DFT results

[optB88-vdW//rev-vdW-DF2] Ru4Si3 (Pnma, orthorhombic) (remark: not checked against measurements): harmonic free energy of formation at 200 °C = -0.424 eV/atom, harmonic free energy of formation at 300 °C = -0.426 eV/atom, harmonic free energy of formation at 400 °C = -0.428 eV/atom
[RPBE//rev-vdW-DF2] Rh2Al9 (P21/c, monoclinic) (remark: not checked against measurements): harmonic free energy of formation at 200 °C = -0.480 eV/atom, harmonic free energy of formation at 300 °C = -0.478 eV/atom, harmonic free energy of formation at 400 °C = -0.476 eV/atom
[RPBE//rev-vdW-DF2] cubic ruthenium tetroxide (remark: not checked against measurements): harmonic free energy of formation at 200 °C (from solid Ru and O2 gas at 1 bar) = -0.325 eV/atom, harmonic free energy of formation at 300 °C (from solid Ru and O2 gas at 1 bar) = -0.264 eV/atom, harmonic free energy of formation at 400 °C (from solid Ru and O2 gas at 1 bar) = -0.204 eV/atom
[optB88-vdW//rev-vdW-DF2] WOCl3 (tungsten oxytrichloride) (P42/mnm, tetragonal) (remark: not checked against measurements; has imaginary modes): harmonic free energy of formation at 200 °C (from solid W and O2 gas at 1 bar and Cl2 gas at 1 bar) = -1.165 eV/atom, harmonic free energy of formation at 300 °C (from solid W and O2 gas at 1 bar and Cl2 gas at 1 bar) = -1.100 eV/atom, harmonic free energy of formation at 400 °C (from solid W and O2 gas at 1 bar and Cl2 gas at 1 bar) = -1.037 eV/atom
[RPBE//rev-vdW-DF2] B2 ScAl (remark: not checked against measurements): harmonic free energy of formation at 200 °C = -0.416 eV/atom, harmonic free energy of formation at 300 °C = -0.413 eV/atom, harmonic free energy of formation at 400 °C = -0.409 eV/atom
[r2SCAN+rVV10//rev-vdW-DF2] Sc7P3 (P63mc, hexagonal) (remark: not checked against measurements; counts from a magnetic state of an element, which rev-vdW-DF2 finds nonmagnetic): harmonic free energy of formation at 200 °C (from solid Sc and black phosphorus) = -1.079 eV/atom, harmonic free energy of formation at 300 °C (from solid Sc and black phosphorus) = -1.077 eV/atom, harmonic free energy of formation at 400 °C (from solid Sc and black phosphorus) = -1.075 eV/atom
[optB88-vdW//rev-vdW-DF2] Pd15P2 (R-3, rhombohedral) (remark: not checked against measurements; counts from a falsely ferromagnetic state of an element): harmonic free energy of formation at 200 °C (from solid Pd and black phosphorus) = -0.242 eV/atom, harmonic free energy of formation at 300 °C (from solid Pd and black phosphorus) = -0.244 eV/atom, harmonic free energy of formation at 400 °C (from solid Pd and black phosphorus) = -0.246 eV/atom
[optB88-vdW//rev-vdW-DF2] IrB (Cmcm) (remark: not checked against measurements): harmonic free energy of formation at 200 °C = -0.219 eV/atom, harmonic free energy of formation at 300 °C = -0.222 eV/atom, harmonic free energy of formation at 400 °C = -0.224 eV/atom
[RPBE//rev-vdW-DF2] Ni23B6 (Fm-3m) (remark: not checked against measurements): harmonic free energy of formation at 200 °C = -0.196 eV/atom, harmonic free energy of formation at 300 °C = -0.198 eV/atom, harmonic free energy of formation at 400 °C = -0.200 eV/atom
[optB88-vdW//rev-vdW-DF2] HfBr4 (hafnium tetrabromide) (C2/c, monoclinic) (remark: not checked against measurements; has imaginary modes): harmonic free energy of formation at 200 °C (from solid Hf and Br2 gas at 1 bar) = -1.416 eV/atom, harmonic free energy of formation at 300 °C (from solid Hf and Br2 gas at 1 bar) = -1.356 eV/atom, harmonic free energy of formation at 400 °C (from solid Hf and Br2 gas at 1 bar) = -1.296 eV/atom
[rev-vdW-DF2] Ta3P (P42/nbc) (remark: not checked against measurements): harmonic free energy of formation at 200 °C (from solid Ta and black phosphorus) = -0.578 eV/atom, harmonic free energy of formation at 300 °C (from solid Ta and black phosphorus) = -0.573 eV/atom, harmonic free energy of formation at 400 °C (from solid Ta and black phosphorus) = -0.568 eV/atom
[RPBE//rev-vdW-DF2] gamma-Ir2Zn11 (remark: not checked against measurements): harmonic free energy of formation at 200 °C = -0.171 eV/atom, harmonic free energy of formation at 300 °C = -0.168 eV/atom, harmonic free energy of formation at 400 °C = -0.166 eV/atom